Computed values

r2SCAN predicts that the Va(Rh)⁰ defect in orthorhombic YRhGa (Pnma) (24-atom supercell, referenced to the pure elements) has an energy of formation of 2.01 eV.
SevenNet-0 (machine-learned potential) gives tetragonal CaRh₂GeP (I4mm) a VRH shear modulus G of 25.29 GPa, a VRH-averaged elastic modulus E of 70.29 GPa, an elastic constant C11 of 162.5 GPa, an elastic constant C12 of 95.68 GPa, an elastic constant C13 of 83.67 GPa and an elastic constant C33 of 121.8 GPa.
PET-OMat-S (machine-learned potential) gives tetragonal HfPd₄Au₄ (I4/mmm) a mean atomic volume of 16.8 Å³ per atom.
PBEsol gives tetragonal TaNb₂Al (P4/mmm) a mean atomic volume of 17.1 Å³ per atom.
mBEEF predicts that orthorhombic Ta₅Nb₃Si₆ (Amm2) has an electronic density of states near the Fermi level (within about 0.4 eV) of 0.514 states/eV per atom.
LDA predicts that the Mg(Ni)⁰ defect in monoclinic MgNi₄Al₈ (C2/m) (26-site supercell) has an electronic density of states near the Fermi level (within about 0.4 eV) of 0.307 states/eV per atom.
EAM (force field) gives the orthorhombic MoPd₂(100) surface (Cmcm) (t_film = 16.4 Å) a surface energy of 1.50 J/m^2.
r2SCAN+D3(BJ)-ATM gives the C(O) defect in rhombohedral Zr₆NO (R32) (on 1 of 4 sublattice sites) (remark: doubtful: a label or description may not fit the structure that was computed) an energy of substitution of 4.21 eV.